DFT results

Calculations on SSeZn2 in P3m1 (pressurized to 1 GPa) with PBE+D3 yield an average volume per atom of 20.7 A^3/atom. With MACE-MPA-0 (machine-learned potential), we obtain for PtSiZr in Pnma (applied [001]–[010] shear of +5.4%) (remark: without LO-TO splitting) a top zone-centre optical mode of 354 cm^-1. With WC, we obtain for O6Pb2SnZr in Fm-3m a calculated Eg of 2.47 eV. Calculations on a sheet of ZrCl (+0.8% biaxial strain in its plane) with PET-OMAD-S (machine-learned potential) (remark: without LO-TO splitting) yield a top zone-centre optical mode of 298 cm^-1. Calculations on CaAl2HfO6 in Imm2 with DFT (LDA) yield an average volume per atom of 9.6 A^3/atom. With PET-OMat-S (machine-learned potential), we obtain for Al2Ga2N3P in P3m1 a heat of formation of -0.70 eV/atom. Calculations on cubic perovskite BaNbO3 in Pm-3m with DFT-PBEsol yield an electronic DOS in a window of about ±0.2 eV centered on the Fermi energy of 0.240 states/eV per atom. Calculations on InSbTe3 in C2/m with PBE+D3(BJ) (remark: doubtful) yield an electronic DOS in a window of about ±0.2 eV centered on the Fermi energy of 0.267 states/eV per atom. Calculations on Co8NbTiW2 in P3m1 with DFT-PBEsol yield a heat of formation of -0.15 eV/atom. Calculations on CsKMgSe2 in P-4m2 with DFT-PBEsol yield a G_VRH of 8.75 GPa, a Hill-averaged Young's modulus of 23.54 GPa, a C11 of 34.46 GPa, a C12 of 22.44 GPa and a C13 of 17.32 GPa. Calculations on MgTl3 in P63/mmc (-1.5% uniaxial deformation along [11-20]) with DFT (LDA) (remark: doubtful) yield an electronic DOS in a window of about ±0.2 eV centered on the Fermi energy of 0.453 states/eV per atom. With DFT-HSE06, we obtain for HfSSe in P3m1 (+4.5% shear strain between [1-100] and [0001]) a calculated lowest direct bandgap of 2.398 eV. Calculations on Fe3GaBi in R-3m (-0.8% biaxial strain in the (0001) plane) with DFT-PBE yield a net magnetic moment μ of 1.25 μ_B/atom. With revTPSS, we obtain for Ru2SnSi in P-6m2 an electronic DOS in a window of about ±0.4 eV centered on the Fermi energy of 1.095 states/eV per atom. Calculations on S2Se3TeZn6 in P3m1 with MACE-MPA-0 (machine-learned potential) yield a compression modulus of 56 GPa. With DFT-r2SCAN, we obtain for NbO4Ta in Cmmm (remark: doubtful: it includes the strain energy of another functional's geometry) a heat of formation of -2.75 eV/atom. With DFT-PBE, we obtain for Heusler MnPd2Sb in Fm-3m a density of 9.545 g/cm3, an average nearest-neighbour interatomic distance of 2.802 Å, a unit-cell parameter a of 6.472 Å and a Pd-site bond length averaged over the 8 nearest neighbours of 2.802 Å. When MnPd2Sb (Fm-3m) is measured, a = 6.38 Å (Cu2MnAl type). Calculations on Ge3SSeTe in Imm2 with PET-OMat-S (machine-learned potential) yield a heat of formation of -0.15 eV/atom. With CHGNet 0.3.0 (machine-learned potential), we obtain for B3Co4 in C2/c (pressurized to 10 GPa) an average volume per atom of 8.0 A^3/atom. With SCAN, we obtain for Au3S2TaTe2 in Cmm2 (biaxial ε∥ = -2.4%, (010) plane) an orientationally averaged effective hole mass (harmonic average) of 0.260 m_0, an E(ε) − E(0) of 8.876 meV per atom and a half-trace of the in-plane stress tensor (compression negative) of -2.232 GPa. With optB88-vdW, we obtain for MoReS4 in P-6m2 (pressurized to 4 GPa) an electronic DOS in a window of about ±0.2 eV centered on the Fermi energy of 0.487 states/eV per atom. Calculations on ZrO2 in P42/nmc (+0.5% uniaxial strain along [001]) with HSE06@PBE yield a calculated Eg of 6.13 eV. In experiments on unstrained ZrO2 (tetragonal, P42/nmc), the band gap is 5.8 eV. Calculations on nickel antimonate in P-31m (in the unit cell of NiAs2O6) with SevenNet-0 (machine-learned potential) yield a G_VRH of 72.26 GPa, a Hill-averaged Young's modulus of 199.7 GPa, a C11 of 476.5 GPa, a C12 of 343.2 GPa, a C13 of 206.8 GPa and a C33 of 277.9 GPa. With DFT-r2SCAN, we obtain for BaZn2PAs in P4mm a calculated lowest direct bandgap of 0.344 eV. Calculations on Al3Cu2 in P-3m1 with EAM (force field) yield an average volume per atom of 16.0 A^3/atom. Calculations on NaCaAsO4 in Pnma (+1.5% biaxial strain in the (001) plane) with DFT-PBE yield a first-shell O bond distance (max.) of 1.731 Å and an ε⊥ (normal to the (001) plane) of -1.065 %. With DFT-PBEsol, we obtain for Pb2SSe in C2/m (+2% biaxial strain in the (001) plane) an average volume per atom of 27.7 A^3/atom. With DFT (LDA), we obtain for titanium(IV) sulfide in P-3m1 (biaxial ε∥ = +2.4%, (0001) plane) a frequency of the lowest Γ-point optical mode (negative values denote imaginary frequencies) of 167.7 cm^-1. Calculations on WMoSe2Te2 in P3m1 (+2.25% biaxial strain in the (0001) plane) with rVV10 yield an average volume per atom of 24.7 A^3/atom. With PET-OMat-S (machine-learned potential), we obtain for Cl2Cu6STe in C2 a frequency of the lowest Γ-point optical mode (negative values denote imaginary frequencies) of 18.22 cm^-1. Calculations on Ge5PbSi10 in P1 with PET-MAD-S 1.6 (machine-learned potential) yield a compression modulus of 76 GPa. With DFT-r2SCAN, we obtain for GeO8SiTi2 in Imm2 ((001) biaxial strain, ε∥ = -3%, ε⊥ = 0) a calculated lowest direct bandgap of 2.027 eV.